Simulation summary

crystal & space group & case & theory & remark & result \\
\hline
rhombohedral NaBiSSe & R3m & (11$\bar{2}$0) slab, 4.1 Å thick film & HSE06@PBE & - & calculated band gap 2.92 eV \\
WMoTe4 & P-6m2 & neutral W-on-Mo antisite, 24-atom cell, from the pure elements & SevenNet-l3i5 (machine-learned potential) & doubtful: it includes the strain energy of another functional's geometry & formation enthalpy 0.59 eV \\
trigonal Li$_2$HfF$_6$ & P$\bar{3}$1m & (10$\bar{1}$0) slab, 17.2 Å thick film & r²SCAN & - & calculated E$_g$^dir 8.360 eV \\
orthorhombic LaY$_2$TaO$_7$ & Cmcm & - & GGA-PBEsol & - & ΔH$_f$ -3.53 eV atom⁻¹ \\
Ca3BN3 & P4/mmm & (110) surface, 12.6 Å film & revPBE & - & electron affinity χ 1.21 eV \\
tetragonal Sn$_2$CGe & P$\bar{4}$m2 & antimony incorporated on the tin sublattice, 1-in-16 replacement & GGA-PBEsol & - & density of states N(E) averaged over approximately E$_F$ ± 0.4 eV 0.209 states/eV per atom \\
defect chalcopyrite HgGa$_2$Se$_4$ & - & neutral missing gallium atom (site 1 of 2), periodic cell with 35 atoms & GGA-PBEsol & - & total spin moment per cell 0.998 Bohr magnetons; highest spin magnetic moment among all atomic sites 0.146 Bohr magnetons \\
LaScTa2O8 & P1 & P substituting for O (site 3 of 8), 1 in 16 & GGA-PBE & - & total spin moment per cell 1 Bohr magnetons; highest spin magnetic moment among all atomic sites 0.696 Bohr magnetons \\
orthorhombic TaW$_3$S$_8$ & Pmm2 & neutral missing sulfur atom (site 4 of 4), periodic cell with 24 atoms & GGA-PBE & - & density of states N(E) averaged over approximately E$_F$ ± 0.4 eV 0.257 states/eV per atom \\
rhombohedral InGaZnO$_4$ & R3m & nitrogen incorporated on the oxygen sublattice (next to 1 Ga and 3 In), 1-in-16 replacement & GGA-PBE & - & cell length a 3.369 Å; c lattice constant 26.14 Å; mean distance between the dopant and its 4 nearest neighbours 2.161 Å; change in cell volume per atom 0.510 % \\
hübnerite (manganese tungstate) & - & - & GGA-PBE & - & magnetic moment 0.83 Bohr magnetons per atom \\
trigonal MgCdZn$_4$O$_6$ & P3 & - & GGA-PBEsol & - & mean atomic volume 12.5 Å^3/atom \\
cubic Sr$_2$TiSnO$_6$ & Fm$\bar{3}$m & - & LDA & - & calculated band gap 3.22 eV \\
orthorhombic WSiGe & Pmmn & (010) slab, 12.0 Å thick film & r²SCAN & - & calculated band gap 0.00 eV \\
trigonal InGaN$_2$ & P3m1 & (11$\bar{2}$0) slab, 10.1 Å thick film & GGA-PBEsol & - & mean NN distance 1.959 Å; separation of the film's two opposite outermost atomic planes 8.755 Å; minimum atomic pair distance r$_{min}$ 1.851 Å \\
WMoS2Se2 & Pm & sheet, 1 layer & PBE+D3(BJ) & - & ΔH$_f$ -0.70 eV atom⁻¹ \\
cubic S & Pm$\bar{3}$m & - & PW91 & - & density of states N(E) averaged over approximately E$_F$ ± 0.4 eV 0.443 states/eV per atom \\
orthorhombic Cu$_2$NiSn & Pmn2$_1$ & (100) slab, 4.3 Å thick film & GGA-PBE & - & calculated band gap 0.00 eV \\
tetragonal ScInN$_2$ & P4/mmm & neutral missing scandium atom, periodic cell with 32 atoms & GGA-PBEsol & - & avg. 1NN radial relaxation around the defect (+ outward, − inward) 0.145 Å; maximum atomic displacement in the host lattice 0.152 Å \\
monoclinic Mg$_{10}$AlIn$_3$ & Cm & - & PET-MAD-S 1.6 (machine-learned potential) & - & Hill-averaged shear modulus G$_H$ 23.12 GPa; Hill Young's modulus E$_H$ 58.85 GPa; maximum zone-centre vibrational frequency of the computational cell 298.2 1/cm; Hill-averaged Poisson ratio 0.273; longitudinal sound speed in the polycrystalline material 4.774 km/s; transverse sound velocity v$_t$ of the polycrystalline aggregate 2.668 km/s \\
SnPbZrTiO6 & R3m & - & GGA-PBEsol & - & orientationally averaged electronic relative permittivity ε$_r$,∞ 7.001; directionally averaged long-wavelength refractive index 2.646; n$_e$ − n$_o$ -0.151 \\
tetragonal HfZrCN & P4/mmm & neutral boron interstitial, periodic cell with 32 atoms & GGA-PBEsol & - & density of states N(E) averaged over approximately E$_F$ ± 0.4 eV 0.248 states/eV per atom \\
orthorhombic SrMgF$_4$ & Cmc2$_1$ & (010) slab, 14.7 Å thick film & PBE0@PBE & - & calculated band gap 9.20 eV \\
α′-Ga$_2$S$_3$ & Cc & (010) slab, 9.8 Å thick film & GGA-PBE & - & E$_{vac}$ − E$_{VBM}$ 6.24 eV \\